Calculated properties

Within r2SCAN, Pb6S2SeTe3 (Pmmm) (-1.5% biaxial strain in the (001) plane) is found to have an energy relative to the unstrained cell of 4.251 meV/atom and a mean in-plane stress, positive in tension of -1.477 GPa.

Within rev-vdW-DF2, TiSn3S7Te (P3m1) (+2.4% uniaxial strain along [11-20], other dimensions held) is found to have an energy relative to the unstrained cell of 3.644 meV/atom and a uniaxial stress, positive in tension of 2.202 GPa.

Within PET-OMat-S (machine-learned potential), Ca2MgRhO6 (R-3) (-3.6% biaxial strain in the (0001) plane, other dimensions held) (remark: not the ground state) is found to have an energy relative to the unstrained cell of 33.48 meV/atom and a mean in-plane stress, positive in tension of -13.84 GPa.

intermetallic Pd2Co3Ni2 (R3m) (-1% biaxial strain in the (11-20) plane) was studied in MACE-MPA-0 (machine-learned potential), where its energy relative to the unstrained cell equals 2.804 meV/atom and its mean in-plane stress, positive in tension equals -3.646 GPa.

Within LDA, SrPbGeSe4 (Ama2) (+2.4% shear strain between [100] and [010]) is found to have an energy relative to the unstrained cell of 0.752 meV/atom and a shear stress of 0.377 GPa.

Within rev-vdW-DF2, MgAl2GeO6 (P-3m1) (-2.4% biaxial strain in the (0001) plane) is found to have an energy relative to the unstrained cell of 15.69 meV/atom and a mean in-plane stress, positive in tension of -10.09 GPa.

Within GFN1-xTB (tight binding), intermetallic NiRu7 (P-6m2) (-1.5% biaxial strain in the (10-10) plane, other dimensions held) is found to have an energy relative to the unstrained cell of 8.353 meV/atom and a mean in-plane stress, positive in tension of -7.634 GPa.

HfZrTiSe6 (P312) (+1.5% biaxial strain in the (0001) plane, other dimensions held) was studied in rev-vdW-DF2, where its energy relative to the unstrained cell equals 3.901 meV/atom and its mean in-plane stress, positive in tension equals 1.870 GPa.

antifluorite Mg2Ge (Fm-3m) (+2% biaxial strain in the (111) plane, other dimensions held) was studied in vdW-DF2, where its energy relative to the unstrained cell equals 5.819 meV/atom and its mean in-plane stress, positive in tension equals 1.983 GPa.

Within r2SCAN+D3(BJ), TiSn3SSe7 (P3m1) (+1.5% biaxial strain in the (0001) plane) is found to have an energy relative to the unstrained cell of 4.684 meV/atom and a mean in-plane stress, positive in tension of 1.966 GPa.

Within MACE-MPA-0 (machine-learned potential), intermetallic BaPd2Ga (R-3m) (-1.5% biaxial strain in the (0001) plane) is found to have an energy relative to the unstrained cell of 4.200 meV/atom and a mean in-plane stress, positive in tension of -1.851 GPa.

LaBiS (P4/nmm) (-0.8% biaxial strain in the (001) plane) was studied in PBEsol, where its energy relative to the unstrained cell equals 2.320 meV/atom and its mean in-plane stress, positive in tension equals -1.603 GPa.

Within PBEsol, tetragonal Cu2CdGeSe4 (+1% biaxial strain in the (001) plane) is found to have an energy relative to the unstrained cell of 0.800 meV/atom.

aluminum indium arsenide (Al2InAs3) (Cmc21) (+1.5% uniaxial strain along [001]) was studied in PBEsol, where its energy relative to the unstrained cell equals 1.972 meV/atom and its uniaxial stress, positive in tension equals 1.789 GPa.

nickel molybdenum fluoride (NiMoF6) (R-3) (+2.4% uniaxial strain along [0001]) was studied in MACE-MPA-0 (machine-learned potential), where its energy relative to the unstrained cell equals 1.584 meV/atom and its uniaxial stress, positive in tension equals 1.525 GPa.

Within PBEsol, low-temperature monoclinic BaBiO3 (P21/c) (+3% biaxial strain in the (001) plane, other dimensions held) is found to have an energy relative to the unstrained cell of 22.62 meV/atom and a mean in-plane stress, positive in tension of 7.189 GPa.

Within SevenNet-0 (machine-learned potential), Ca4Sb2S (I-42d) (+1% biaxial strain in the (001) plane, other dimensions held) is found to have an energy relative to the unstrained cell of 1.592 meV/atom and a mean in-plane stress, positive in tension of 0.854 GPa.

Within PET-MAD-S 1.6+D3(BJ) (machine-learned potential), fergusonite LaNbO4 (+1.5% shear strain between [100] and [010]) is found to have an energy relative to the unstrained cell of 0.466 meV/atom and a shear stress of 0.715 GPa.

Ba2HfOS3 (Immm) (+0.5% biaxial strain in the (001) plane) was studied in vdW-DF-cx, where its energy relative to the unstrained cell equals 0.766 meV/atom and its mean in-plane stress, positive in tension equals 1.012 GPa.

Within SevenNet-l3i5 (machine-learned potential), Si4Ge3Sn (Pmm2) (+4.5% biaxial strain in the (010) plane, other dimensions held) is found to have an energy relative to the unstrained cell of 37.22 meV/atom and a mean in-plane stress, positive in tension of 5.087 GPa.

Within r2SCAN, ruthenium palladium nickel boride (RuPdNi2B2) (Fmm2) (-2.4% biaxial strain in the (010) plane, other dimensions held) is found to have an energy relative to the unstrained cell of 23.20 meV/atom and a mean in-plane stress, positive in tension of -16.29 GPa.

MgHg7S4Se4 (P3m1) (+2.4% biaxial strain in the (11-20) plane) was studied in PET-OMat-S (machine-learned potential), where its energy relative to the unstrained cell equals 6.755 meV/atom and its mean in-plane stress, positive in tension equals 1.581 GPa.

intermetallic HfTi5Sn4 (P4/m) (+1.5% biaxial strain in the (001) plane, other dimensions held) was studied in MACE-MPA-0 (machine-learned potential), where its energy relative to the unstrained cell equals 6.872 meV/atom and its mean in-plane stress, positive in tension equals 3.526 GPa.

HfVMo2N4 (P3m1) (-0.5% biaxial strain in the (0001) plane) was studied in PBEsol, where its energy relative to the unstrained cell equals 1.023 meV/atom and its mean in-plane stress, positive in tension equals -3.181 GPa.